First-principles data

With WC, we obtain for GaRb₂H₅ in I4mm, #107 a volume per atom of 17.4 Å3/atom. With DFT (PBEsol), we obtain for Ge4AsP3 in I4mm (at 9 GPa) a volume per atom of 16.5 Å3/atom.